Simulation summary

## initially clean Mo(100) with 5.1 Cl atoms added per nm², recoil ejection of MoCl from the surface, 8.187 eV outward recoil normal to the surface applied to all of MoCl including shared ligands, one trajectory, 9 Mo-Mo and 1 Cl-Mo bonds to the surface, Mo 2.12 Å below the highest atom, A = 0.79 nm², T = 0 K
r2SCAN molecular dynamics results
instantaneous restoring force experienced by the MoCl moiety at time 176.04 fs: 0.83 eV/Å
instantaneous restoring force experienced by the MoCl moiety at time 229.62 fs: 0.40 eV/Å